First-principles data

TaPt, slab model of the (110) surface, approximately 9 Å in thickness, {11-22}-oriented in the parent hexagonal frame, nickel in place of the outermost platinum by r²SCAN => DOS near EF (about ±0.2 eV) 0.781 states/eV per atom
α-cristobalite GeO2 (P41212), (101) surface, 12.3 Å film by LDA => ionization potential 8.65 eV
CaMgLa2(110) surface (P4/mmm), slab thickness = 11.3 Å by r²SCAN => average nearest-neighbor distance 3.374 angstrom, geometric slab thickness excluding atomic radii 8.947 angstrom, min. internuclear distance 3.079 angstrom
Mg6AuZn (I4/mmm) by HSE => DOS near EF (about ±0.2 eV) 0.291 states/eV per atom
ScPdGa (P-6m2), (11-20) surface, 6.5 Å film by r²SCAN => WF 4.38 eV
La2Cu6P3 (P-62m), (10-10) surface, 18.5 Å film by r²SCAN => theoretical VBM–CBM gap 0.00 eV
LaPtIn3 (I4mm), Hg_In defect (9-fold site), 1 out of 15 by HSE12s => DOS near EF (about ±0.4 eV) 0.410 states/eV per atom
V2Ni3 (Cmcm), (110) surface, 8.3 Å film by GGA-PBEsol => magnetization M 0.23 μB per atom
Ca3IrAl3Si2 (P-62m) by PET-OMAD-S (machine-learned potential) => cell volume per atom 19.3 Å3/atom
Ca2Pt2Ge (Fdd2), (100) surface, 9.7 Å film by r2SCAN+SOC => DOS near EF (about ±0.2 eV) 0.519 states/eV per atom
ScZr4In5 (P4/mmm), neutral Vac_In defect (site 2 of 3), 40-site supercell, all Δμ = 0 relative to the elemental phases by GGA-PBEsol => ΔEf 2.42 eV
Ru2CuAl3(001) surface (Pmma), slab thickness = 12.6 Å by r²SCAN => WF 4.81 eV
YHfCu4 (P4/mmm), (101) surface, 9.3 Å film by AM05 => WF 3.76 eV
FeCoAl2 (P4/mmm), Hg_Al defect, 25% Hg doping, +2.25% biaxial strain in the (001) plane by r²SCAN (remark: doubtful: it relaxed to a cell whose proportions differ from the given one's by over 8%) => DOS near EF (about ±0.4 eV) 0.547 states/eV per atom, spin polarization near EF -36.25 %, net spin magnetization integrated over the cell 6.642 Bohr magnetons, largest atomic spin magnetic moment 2.821 Bohr magnetons
Zr2PtPdGa2 (P-6m2), (11-20) surface, 4.5 Å film by MACE-MPA-0 (machine-learned potential) => surface energy per unit area 1.46 J m-2
Mg3Hf2TiN6(100) surface (C2/m), slab thickness = 13.2 Å by HSEsol => theoretical minimum vertical band gap 1.986 eV